Compound & Symmetry & Functional & Remark & Formation energy [eV/atom] & measured \\
\hline
TaSbSe5 & I4mm & PBEsol & - & 0.10 & - \\
TiNb3O8 & Immm & LDA & - & -3.13 & - \\
MgHgZn2Te4 & P-4m2 & MACE-MPA-0 (machine-learned potential) & - & -0.50 & - \\
Hf2ZrGeO8 & P-4m2 & MACE-MPA-0 (machine-learned potential) & - & -3.03 & - \\
Rb2TaCl6 & Fm-3m & PBEsol & doubtful: it includes the strain energy of another functional's geometry & -1.68 & Rb2TaCl6 (phase not stated): formation enthalpy = -1669 kJ/mol (single crystal, 298 K) \\
In4PAs2Sb & Cm & PBE & doubtful: it includes the strain energy of another functional's geometry & -0.17 & - \\
ReMo3S8 & Imm2 & PET-MAD-S 1.6 (machine-learned potential) & doubtful: it includes the strain energy of another functional's geometry & -0.85 & - \\
double perovskite Cs2AgAsCl6 & Fm-3m & PBE & - & -1.25 & - \\
Ag4NiO3 & C2/c & PBE+U & - & -0.39 & - \\
VMoSi4 & C2/m & SevenNet-0 (machine-learned potential) & - & -0.50 & - \\
Ga2NP & R3m & LAK & doubtful: it includes the strain energy of another functional's geometry & -0.33 & - \\
L10 NiFe & - & optB88-vdW & doubtful: it includes the strain energy of another functional's geometry & -0.04 & - \\
Ge2Ga2Se5 & P-3m1 & rev-vdW-DF2 & - & -0.35 & - \\
LiPbBi & F-43m & MACE-MPA-0 (machine-learned potential) & - & -0.14 & - \\
AlCu & R-3m & PBEsol & - & -0.12 & AlCu (C2/m): formation enthalpy = -9.8 kcal/mol (298 K) \\
TaVO5 & P2/m & PBEsol & - & -2.51 & - \\
tetragonal molybdenum digermanide & - & RPBE & - & -0.12 & - \\
ZrRuB & P-62m & r2SCAN & doubtful: it includes the strain energy of another functional's geometry & -0.76 & - \\
CsKMgS2 & P-4m2 & LDA & - & -0.91 & - \\
Hf2TiO6 & P-3m1 & PBE & doubtful: it includes the strain energy of another functional's geometry & -3.25 & - \\
EuCoPdAl9 & P-6m2 & SevenNet-l3i5 (machine-learned potential) & - & -0.44 & - \\
SrMnSnO4 & P212121 & PBE+U & - & -2.32 & - \\
TaVMoSi6 & P2 & PET-MAD-S 1.6 (machine-learned potential) & - & -0.43 & - \\
IrRhAg6 & P-6m2 & r2SCAN & - & 0.33 & - \\
PbRhPAs & P3m1 & r2SCAN & - & -0.07 & - \\
gallium phosphide (GaP) & P-6m2 & LDA & - & 0.09 & GaP (sphalerite, F-43m): formation enthalpy = -24.4 kcal/mol (298 K, dissociation pressure) \\
In5P2As3 & Imm2 & r2SCAN & - & -0.38 & - \\
ZrNbN2 & P-3m1 & LAK & doubtful: it includes the strain energy of another functional's geometry & -1.34 & - \\
Sn2GeSeTe2 & P-3m1 & PBE & - & -0.26 & - \\
SrCdRuO4 & I4mm & MACE-MPA-0 (machine-learned potential) & - & -1.55 & - \\
CoIr2Si6 & Immm & optB86b-vdW & doubtful: it includes the strain energy of another functional's geometry & -0.45 & - \\
Nb2CoNiSi2 & R-3m & PBEsol & - & -0.19 & - \\